r2SCAN+rVV10 predicts that Er₄Sb₃ in I4̄3d has a cell volume per atom of 26.5 Å³/atom. r2SCAN gives CaNb2N3 in P63/mcm a formation enthalpy of -1.36 eV/atom.